1. LaS on β-Ga2O3(100): r2SCAN with HSE06 band edges (remark: this method failed its lab check) electron barrier 0.14 eV, hole barrier 4.05 eV
2. monoclinic Ta<sub>2</sub>Se<sub>3</sub>(10-1) deposited on rhombohedral GeTe(11-20): r2SCAN+rVV10 with HSE06 band edges (remark: this method failed a lab check: a barrier's change between two metals on one substrate) electron barrier 0.50 eV
3. cubic TaN(100) deposited on orthorhombic Ba<sub>3</sub>P<sub>4</sub>(100): r2SCAN+rVV10 with HSE06 band edges (remark: this method failed a lab check: a barrier's change between two metals on one substrate) electron barrier 0.66 eV, hole barrier 0.41 eV
4. Si(001) covered by ScNiGa<sub>2</sub>: r2SCAN with HSE06 band edges (remark: this method failed its lab check) electron barrier 0.22 eV, hole barrier 0.89 eV
5. MAX-phase Ti<sub>2</sub>AlN(0001) deposited on monoclinic As<sub>2</sub>Te<sub>3</sub>(100): r2SCAN+rVV10 with HSE06 band edges (remark: this method failed a lab check: a barrier's change between two metals on one substrate) electron barrier 0.24 eV, hole barrier 0.42 eV
6. InAlP<sub>2</sub>(110) covered by Ti: r2SCAN with HSE06 band edges (remark: this method failed a lab check: a barrier's change between two contacts on one III–V crystal; this method failed a lab check: a barrier's change between two nitrides or other such compounds on Si or Ge) electron barrier 0.99 eV, hole barrier 1.24 eV
7. cubic ScSe(100) deposited on cubic IrP<sub>3</sub>(100): r2SCAN+rVV10 with HSE06 band edges (remark: this method failed a lab check: a barrier's change between two metals on one substrate) electron barrier 0.73 eV, hole barrier -0.03 eV
8. tetragonal TiAlN<sub>2</sub>(001) [rock salt (100)] deposited on triclinic HfZrO<sub>4</sub>(110) [baddeleyite (110)]: r2SCAN+rVV10 with HSE06 band edges (remark: this method failed a lab check: a barrier's change between two metals on one substrate) electron barrier 0.82 eV, hole barrier 4.55 eV
9. InGaAs<sub>2</sub>(110) covered by TaSi<sub>2</sub>: r2SCAN with HSE06 band edges (remark: this method failed a lab check: a barrier's change between two contacts on one III–V crystal; this method failed a lab check: a barrier's change between two nitrides or other such compounds on Si or Ge) electron barrier -0.14 eV, hole barrier 0.66 eV
10. Bi<sub>2</sub>O<sub>3</sub>(010) (bismite type)–Au(001) interface: r2SCAN+rVV10 with HSE06 band edges electron barrier 1.68 eV
11. YAlO<sub>3</sub>(001) (orthorhombic perovskite type)–Ni(001) interface: r2SCAN+rVV10 with HSE06 band edges electron barrier 3.37 eV
12. orthorhombic ScGe(010) deposited on tetragonal KGa<sub>3</sub>(112): r2SCAN+rVV10 with HSE06 band edges (remark: this method failed a lab check: a barrier's change between two metals on one substrate) electron barrier 0.41 eV, hole barrier 0.11 eV
13. hexagonal WB<sub>2</sub>(10-12) deposited on β-Ba<sub>2</sub>TiO<sub>4</sub>(001): r2SCAN+rVV10 with HSE06 band edges (remark: this method failed a lab check: a barrier's change between two metals on one substrate) electron barrier 2.74 eV, hole barrier 3.03 eV
14. monolayer HfS2 on TiC(100): r2SCAN+rVV10 with HSE06 band edges (remark: this method failed a lab check: a barrier's change between two contacts, against spectra) electron barrier 0.262 eV, hole barrier 1.792 eV
15. H-terminated diamond(110) covered by Co<sub>2</sub>Si: r2SCAN with HSE06 band edges (remark: this method failed its lab check) electron barrier 4.87 eV, hole barrier 0.42 eV
16. c-BN(001) covered by MgRh: r2SCAN with HSE06 band edges (remark: this method failed its lab check) electron barrier 3.72 eV, hole barrier 2.06 eV
17. orthorhombic W<sub>2</sub>C(010) deposited on rhombohedral InGaZnO<sub>4</sub>(11-20): r2SCAN+rVV10 with HSE06 band edges (remark: this method failed a lab check: a barrier's change between two metals on one substrate) electron barrier -0.11 eV, hole barrier 3.09 eV
18. 6H-SiC(0001) covered by Sc<sub>2</sub>Pt: r2SCAN with HSE06 band edges (remark: this method failed its lab check) electron barrier 0.95 eV, hole barrier 1.96 eV
19. In<sub>2</sub>O<sub>3</sub>(110) (bixbyite structure)–Cu(111) interface: r2SCAN+rVV10 with HSE06 band edges electron barrier 0.01 eV
20. ZnWO<sub>4</sub>(010) (wolframite type)–Au(001) interface: r2SCAN+rVV10 with HSE06 band edges electron barrier 1.12 eV
21. trigonal TiTe<sub>2</sub>(0001) deposited on tetragonal InGaSb<sub>2</sub>(100) [zincblende (110)]: r2SCAN+rVV10 with HSE06 band edges (remark: this method failed a lab check: a barrier's change between two metals on one substrate) electron barrier 0.28 eV, hole barrier -0.16 eV
22. AlB2-type ThNi<sub>2</sub>(0001) deposited on tetragonal LaOF(101): r2SCAN+rVV10 with HSE06 band edges (remark: this method failed a lab check: a barrier's change between two metals on one substrate) electron barrier 3.23 eV, hole barrier 3.17 eV
23. GaN(10-10) covered by Ti<sub>3</sub>Au: r2SCAN with HSE06 band edges (remark: this method failed its lab check) electron barrier 1.07 eV, hole barrier 2.09 eV
24. a-Hf<sub>0.7</sub>Tb<sub>0.3</sub>O<sub>1.85</sub>/GaN insulator-semiconductor interface: r2SCAN with hybrid band edges (remark: a learned potential made the glass; this method failed a lab check: barrier for electrons; 4f levels left out) electron barrier 1.765 eV
25. LaB6 on c-BN(110): r2SCAN with HSE06 band edges (remark: this method failed its lab check) electron barrier 1.98 eV, hole barrier 3.80 eV
26. GaAs(001) covered by Ni<sub>3</sub>Sb: r2SCAN with HSE06 band edges (remark: this method failed its lab check) electron barrier 0.66 eV, hole barrier 0.56 eV
27. tetragonal CuAl<sub>2</sub>(110) deposited on monoclinic Sc<sub>2</sub>Si<sub>2</sub>O<sub>7</sub>(010): r2SCAN+rVV10 with HSE06 band edges (remark: this method failed a lab check: a barrier's change between two metals on one substrate) electron barrier 1.55 eV, hole barrier 4.84 eV
28. diamond(001) covered by K: r2SCAN with HSE06 band edges (remark: this method failed its lab check) electron barrier 3.93 eV, hole barrier 1.37 eV
29. NbCrN on β-Ga2O3(100): r2SCAN with HSE06 band edges (remark: this method failed its lab check) electron barrier 0.80 eV, hole barrier 3.39 eV
30. tetragonal Nb<sub>5</sub>Te<sub>4</sub>(100) deposited on monoclinic AlGa<sub>3</sub>N<sub>4</sub>(010) [wurtzite (11-20)]: r2SCAN+rVV10 with HSE06 band edges (remark: this method failed a lab check: a barrier's change between two metals on one substrate) electron barrier 1.64 eV, hole barrier 2.09 eV
31. YNi on 3C-SiC(001): r2SCAN with HSE06 band edges (remark: this method failed its lab check) electron barrier 0.35 eV, hole barrier 1.87 eV
32. monolayer PtSe2 on Cd(0001): r2SCAN+rVV10 with HSE06 band edges (remark: this method failed a lab check: a barrier's change between two contacts, against spectra) electron barrier 0.554 eV, hole barrier 1.187 eV